Computed values

We ran ωB97M-V//ωB97X-D3(BJ) on gaseous (CF3)2CO (name: hexafluoroacetone) and found that its positive-ion energy change on relaxing from the neutral's geometry is -0.60 eV and its change in anion energy upon geometry optimization from the neutral structure is -0.79 eV.
We ran ωB97M-V//ωB97X-D3(BJ) on gaseous BCl3 (name: boron trichloride) and found that its positive-ion energy change on relaxing from the neutral's geometry is -0.22 eV.
We ran ωB97M-V//ωB97X-D3(BJ) on gaseous FeF(CO)3 (name: tricarbonylfluoroiron) (remark: a ground state's spin is unsure) and found that its positive-ion energy change on relaxing from the neutral's geometry is -0.66 eV.
When gaseous Ta(NtBu)(NMe2) (name: (tert-butylimido)(dimethylamido)tantalum) is calculated with ωB97M-V//ωB97X-D3(BJ), the positive-ion energy change on relaxing from the neutral's geometry is -0.12 eV and the change in anion energy upon geometry optimization from the neutral structure is -0.26 eV.